DFT results

LDA predicts that the (100) face of monoclinic Mg3ZnIn [C2/m] (10.0 Å film) has a density of states within about 0.2 eV of the Fermi energy of 0.379 states/eV per atom.
HSE06+D3 predicts that a 2D sheet of rhombohedral ZrS2 [R-3m] (1 layer) has an electron affinity of 5.06 eV.